First-principles data

[r2SCAN meta-GGA] cubic InP in F-43m, in tension along [211], other stresses relaxed: In-P bond length (most elongated bond of this type) under a tensile strain of 0% = 2.558 Å, In-P bond length (most elongated bond of this type) under a tensile strain of 1% = 2.566 Å, In-P bond length (most elongated bond of this type) under a tensile strain of 2.5% = 2.581 Å, In-P bond length (most elongated bond of this type) under a tensile strain of 5% = 2.609 Å, In-P bond length (most elongated bond of this type) under a tensile strain of 7.5% = 2.642 Å, In-P bond length (most elongated bond of this type) under a tensile strain of 10% = 2.681 Å